According to transition-state theory with Eckart tunneling on ωB97M-V//ωB97X-D3(BJ), the gas-phase proton-transfer reaction Pt(CH$_3$O)$_2$F$_4$ + CH$_3$OH → Pt(CH$_3$O)$_3$F$_3$ + HF (remark: this method missed its lab check on rates; strong spin-orbit coupling is left out) has a log10 of the per-collision reaction probability at 100 °C in the high-pressure limit of -11.4, a log10 of the per-collision reaction probability at 200 °C in the high-pressure limit of -9.9, a log10 of the per-collision reaction probability at 300 °C in the high-pressure limit of -9.0 and a log10 of the per-collision reaction probability at 400 °C in the high-pressure limit of -8.2.
At the transition-state theory with Eckart tunneling on ωB97M-V//ωB97X-D3(BJ) level, the gas-phase ligand exchange SnH2Cl2 + SiH4 → SnH3Cl + SiH3Cl (remark: not checked against measurements) shows a log10 of the per-collision reaction probability at 100 °C in the high-pressure limit of -22.9, a log10 of the per-collision reaction probability at 200 °C in the high-pressure limit of -18.9, a log10 of the per-collision reaction probability at 300 °C in the high-pressure limit of -16.2 and a log10 of the per-collision reaction probability at 400 °C in the high-pressure limit of -14.3.
According to transition-state theory with Eckart tunneling on ωB97M-V//ωB97X-D3(BJ), the oxidative addition (OA) of gaseous HBr to gaseous Ir(acac)(CO)$_2$ giving gaseous IrH(acac)Br(CO)$_2$ (acac: acetylacetonate) (remark: this method missed its lab check on rates; may be far slower at low pressure) has a log10 of the per-collision reaction probability at 100 °C in the high-pressure limit of -11.3, a log10 of the per-collision reaction probability at 200 °C in the high-pressure limit of -9.8, a log10 of the per-collision reaction probability at 300 °C in the high-pressure limit of -8.8 and a log10 of the per-collision reaction probability at 400 °C in the high-pressure limit of -8.0.
According to transition-state theory with Eckart tunneling on ωB97M-V//ωB97X-D3(BJ), the gas-phase protolysis Ti(CH3)2Cp2 + HCOOH → Ti(HCOO)(CH3)2Cp + CpH (remark: this method missed its lab check on rates; part of the path wasn't followed, so the barrier may be higher) has a log10 of the per-collision reaction probability at 100 °C in the high-pressure limit of -18.7, a log10 of the per-collision reaction probability at 200 °C in the high-pressure limit of -16.0, a log10 of the per-collision reaction probability at 300 °C in the high-pressure limit of -14.2 and a log10 of the per-collision reaction probability at 400 °C in the high-pressure limit of -12.8.
At the transition-state theory with Eckart tunneling on ωB97M-V//ωB97X-D3(BJ) level, the gas-phase ligand exchange Ti(CH3)CpCl2 + Al(CH3)3 → Ti(CH3)2CpCl + Al(CH3)2Cl (remark: not checked against measurements; overstated, as the saddle lies below the reactants) shows a log10 of the per-collision reaction probability at 100 °C in the high-pressure limit of -6.4, a log10 of the per-collision reaction probability at 200 °C in the high-pressure limit of -6.4, a log10 of the per-collision reaction probability at 300 °C in the high-pressure limit of -6.3 and a log10 of the per-collision reaction probability at 400 °C in the high-pressure limit of -6.3.
According to transition-state theory with Eckart tunneling on ωB97M-V//ωB97X-D3(BJ), the gas-phase oxidative addition Rh(C2H4)2(acac) + HBr → RhH(C2H4)2(acac)Br (acac: acetylacetonate) (remark: this method missed its lab check on rates; part of the path wasn't followed, so the barrier may be higher; may be far slower at low pressure) has a log10 of the per-collision reaction probability at 100 °C in the high-pressure limit of -9.3, a log10 of the per-collision reaction probability at 200 °C in the high-pressure limit of -8.2, a log10 of the per-collision reaction probability at 300 °C in the high-pressure limit of -7.5 and a log10 of the per-collision reaction probability at 400 °C in the high-pressure limit of -6.9.
At the transition-state theory with Eckart tunneling on ωB97M-V//ωB97X-D3(BJ) level, the gas-phase oxidative addition TaHCp2 + H2O → TaH2Cp2(OH) (remark: this method missed its lab check on rates; needs a change of spin, so may be far slower; may be far slower at low pressure; a path in another spin may be far faster; strong spin-orbit coupling is left out) shows a base-10 logarithm of the high-pressure-limit probability of reaction per collision on the singlet potential energy surface at 100 °C of -7.0, a base-10 logarithm of the high-pressure-limit probability of reaction per collision on the singlet potential energy surface at 200 °C of -6.6, a base-10 logarithm of the high-pressure-limit probability of reaction per collision on the singlet potential energy surface at 300 °C of -6.3 and a base-10 logarithm of the high-pressure-limit probability of reaction per collision on the singlet potential energy surface at 400 °C of -6.1.
At the transition-state theory with Eckart tunneling on ωB97M-V//ωB97X-D3(BJ) level, the gas-phase ligand exchange WH2Cp2 + AlI3 → WHCp2I + AlHI2 (remark: not checked against measurements; the pair may be trapped as a complex) shows a log10 of the per-collision reaction probability at 100 °C in the high-pressure limit of -10.9, a log10 of the per-collision reaction probability at 200 °C in the high-pressure limit of -10.0, a log10 of the per-collision reaction probability at 300 °C in the high-pressure limit of -9.5 and a log10 of the per-collision reaction probability at 400 °C in the high-pressure limit of -9.0.